First-principles data

Na2Li4PSb in Pmm2, No. 25 / QSGW / theoretical min. direct gap 1.805 eV
In4Al3P6As in R3m / PBEsol+D3(BJ) / theoretical min. direct gap 1.007 eV
Tl2SCl6 in Fm-3m, No. 225 / DD-r²SCANH / theoretical min. direct gap 3.539 eV
Na2BiH in I4mm, No. 107 / r²SCAN / theoretical min. direct gap 0.920 eV
BaMg2PAs in P3m1 / GLLB-SC / theoretical min. direct gap 2.987 eV
Ca4Po3Te in Pm-3m, No. 221, +2.4% biaxial strain in the (001) plane / AK13 / theoretical min. direct gap 2.758 eV
Mg2Zn2S3Se in Pm, +1.6% uniaxial strain along [010] / PBEsol / theoretical min. direct gap 2.246 eV
Cd4Zn2Se2Te3S in P1, No. 1, +2% biaxial strain in the (100) plane, other dimensions held / DD-r²SCANH / theoretical min. direct gap 1.713 eV